Computed values

Q: What does PBEsol give for Mg1 Mn6 Sn6 in P6/mmm (-1.5% biaxial (0001) strain at constant perpendicular cell length)?
A: The average nearest-neighbor distance is 2.678 Å, the d_min(Mn–first shell) is 2.641 Å and the longest Mn–neighbour distance in the first coordination sphere is 2.719 Å.

Task: estimate the PBE result for Hf2 N1 P1 in R-3m (in the Ti₂NP lattice).
Answer: average nearest-neighbor distance 2.253 Å and mean bond length between the Hf site and its 3 nearest neighbours 2.178 Å

Q: What does PBEsol give for Ba2 Bi1 O6 Ta1 in C2/m (+1% biaxial (001) strain at constant perpendicular cell length)?
A: The average nearest-neighbor distance is 2.170 Å, the d_min(Bi–first shell) is 2.355 Å and the longest Bi–neighbour distance in the first coordination sphere is 2.361 Å.

Q: What does PBE+D3(BJ) give for B5 N6 Sc1 in Amm2 (in the AlB₅N₆ lattice)?
A: The average nearest-neighbor distance is 1.466 Å and the mean bond length between the Sc site and its 3 nearest neighbours is 1.799 Å.

Q: What does PBEsol give for Fe7 Ni1 in P-6m2 ([0001] axis strained by -3%, remaining dimensions unchanged)?
A: The average nearest-neighbor distance is 2.335 Å, the d_min(Fe–first shell) is 2.316 Å and the longest Fe–neighbour distance in the first coordination sphere is 2.432 Å.

Q: What does PBEsol give for ZrTiSi4 in F222 (+3% shear strain between [100] and [010])?
A: The average nearest-neighbor distance is 2.583 Å, the d_min(Si–first shell) is 2.567 Å and the longest Si–neighbour distance in the first coordination sphere is 3.311 Å.

Q: What does PBE give for ordered HgSe₀.₅Te₀.₅ in R3m (in the Cd₂SeTe lattice)?
A: The average nearest-neighbor distance is 2.733 Å and the mean bond length between the Hg site and its 4 nearest neighbours is 2.778 Å.

Task: estimate the PBEsol result for As2 Cu2 Sr1 in I4/mmm (in the SrPd₂As₂ lattice).
Answer: average nearest-neighbor distance 2.670 Å and mean bond length between the Cu site and its 4 nearest neighbours 2.497 Å